First-principles data

- zinc beryllium sulfide Zn3BeS4 [I-42m, #121]: r²SCAN stiffness coefficient c11 119 GPa, stiffness coefficient c12 64.8 GPa, stiffness coefficient c13 65.0 GPa, stiffness coefficient c33 118 GPa, stiffness coefficient c44 56.8 GPa, stiffness coefficient c66 57.2 GPa
- vanadium tungsten phosphide VWP2 [P-3m1, #164]: r²SCAN stiffness coefficient c11 333 GPa, stiffness coefficient c12 106 GPa, stiffness coefficient c13 159 GPa, stiffness coefficient c33 467 GPa, stiffness coefficient c44 241 GPa, stiffness coefficient c14 6.1 GPa
- Mn-Ni-Pt compound Mn3NiPt4 [Cmmm, #65]: r²SCAN stiffness coefficient c44 127 GPa, stiffness coefficient c55 119 GPa, stiffness coefficient c66 112 GPa
- La5Sn2Ge [Pbam]: r²SCAN stiffness coefficient c11 61.5 GPa, stiffness coefficient c12 30.0 GPa, stiffness coefficient c13 42.9 GPa, stiffness coefficient c22 80.8 GPa, stiffness coefficient c23 35.9 GPa, stiffness coefficient c33 82.3 GPa
- mercury zinc telluride HgZnTe2 [Pmn21, #31]: r2SCAN+rVV10 stiffness coefficient c44 25.6 GPa, stiffness coefficient c55 26.0 GPa, stiffness coefficient c66 10.8 GPa
- Sr3MgMn2O7 [Pmm2]: r2SCAN+U stiffness coefficient c44 74.2 GPa, stiffness coefficient c55 27.9 GPa, stiffness coefficient c66 89.3 GPa
- AgInS4Si [I-4, #82]: r²SCAN stiffness coefficient c11 52.9 GPa, stiffness coefficient c12 22.3 GPa, stiffness coefficient c13 34.8 GPa, stiffness coefficient c33 51.9 GPa, stiffness coefficient c44 21.4 GPa, stiffness coefficient c66 16.4 GPa
- Cu-Au-Zn compound Cu6AuZn2 [C2/m, #12]: r²SCAN stiffness coefficient c11 204 GPa, stiffness coefficient c12 138 GPa, stiffness coefficient c13 109 GPa, stiffness coefficient c22 173 GPa, stiffness coefficient c23 140 GPa, stiffness coefficient c33 194 GPa
- TaNi2TeSe [Pnma]: r2SCAN+rVV10 stiffness coefficient c11 177 GPa, stiffness coefficient c12 90.6 GPa, stiffness coefficient c13 9.4 GPa, stiffness coefficient c22 155 GPa, stiffness coefficient c23 30.0 GPa, stiffness coefficient c33 47.4 GPa
- Ti5NbIn6 [Immm]: r²SCAN stiffness coefficient c44 82.7 GPa, stiffness coefficient c55 79.9 GPa, stiffness coefficient c66 83.1 GPa
- BC3Y3 [P4/mmm, #123]: r²SCAN (remark: elastically unstable) stiffness coefficient c11 249 GPa, stiffness coefficient c12 55.4 GPa, stiffness coefficient c13 53.2 GPa, stiffness coefficient c33 264 GPa, stiffness coefficient c44 -31.7 GPa, stiffness coefficient c66 96.8 GPa
- SrYAgTe2Se [Cmcm]: r2SCAN+rVV10 stiffness coefficient c11 86.8 GPa, stiffness coefficient c12 31.5 GPa, stiffness coefficient c13 27.2 GPa, stiffness coefficient c22 74.9 GPa, stiffness coefficient c23 29.3 GPa, stiffness coefficient c33 87.8 GPa
- Sc-Cu-Ga compound ScCu4Ga [F-43m, #216]: r²SCAN stiffness coefficient c11 199 GPa, stiffness coefficient c12 101 GPa, stiffness coefficient c44 76.1 GPa
- Y2MnFeO6 [P21/c]: r2SCAN+U stiffness coefficient c44 114 GPa, stiffness coefficient c55 88.7 GPa, stiffness coefficient c66 44.8 GPa, stiffness coefficient c15 -9.9 GPa, stiffness coefficient c25 6.5 GPa, stiffness coefficient c35 -10.9 GPa
- Y3Ga5HfO14 [P321]: r²SCAN stiffness coefficient c11 187 GPa, stiffness coefficient c12 120 GPa, stiffness coefficient c13 104 GPa, stiffness coefficient c33 309 GPa, stiffness coefficient c44 24.3 GPa, stiffness coefficient c14 -4.8 GPa
- Y3MgAlS7 [P63]: r²SCAN stiffness coefficient c11 111 GPa, stiffness coefficient c12 30.9 GPa, stiffness coefficient c13 40.1 GPa, stiffness coefficient c33 109 GPa, stiffness coefficient c44 42.9 GPa
- strontium silver oxide Sr5AgO6 [C2/m, #12]: r²SCAN stiffness coefficient c11 141 GPa, stiffness coefficient c12 58.6 GPa, stiffness coefficient c13 55.4 GPa, stiffness coefficient c22 163 GPa, stiffness coefficient c23 65.0 GPa, stiffness coefficient c33 157 GPa
- Ag2COSc6 [Fm-3m, #225]: r²SCAN stiffness coefficient c11 173 GPa, stiffness coefficient c12 69.7 GPa, stiffness coefficient c44 58.4 GPa
- CaLaO6SbSr [Pc, #7]: r²SCAN stiffness coefficient c11 219 GPa, stiffness coefficient c12 105 GPa, stiffness coefficient c13 86.7 GPa, stiffness coefficient c22 208 GPa, stiffness coefficient c23 77.9 GPa, stiffness coefficient c33 223 GPa
- silver tantalum selenide Ag3TaSe4 [P-43m, #215]: r2SCAN+rVV10 stiffness coefficient c11 48.7 GPa, stiffness coefficient c12 11.1 GPa, stiffness coefficient c44 5.8 GPa
- Nb3VMn8 [P1]: r²SCAN stiffness coefficient c45 2.8 GPa, stiffness coefficient c46 -0.9 GPa, stiffness coefficient c56 -2.6 GPa
- zinc tin fluoride Zn3SnF8 [Cm, #8]: r²SCAN (remark: elastically unstable) stiffness coefficient c44 9.3 GPa, stiffness coefficient c55 9.3 GPa, stiffness coefficient c66 -1.4 GPa, stiffness coefficient c15 -10.4 GPa, stiffness coefficient c25 -1.2 GPa, stiffness coefficient c35 -3.7 GPa
- (C2H5N4)(NO3) [Cc, #9]: r2SCAN+rVV10 stiffness coefficient c44 12.5 GPa, stiffness coefficient c55 9.1 GPa, stiffness coefficient c66 10.8 GPa, stiffness coefficient c15 -6.9 GPa, stiffness coefficient c25 -1.3 GPa, stiffness coefficient c35 -2.3 GPa
- potassium zinc oxide K4ZnO3 [P-1, #2]: r²SCAN stiffness coefficient c45 3.1 GPa, stiffness coefficient c46 0.4 GPa, stiffness coefficient c56 0.3 GPa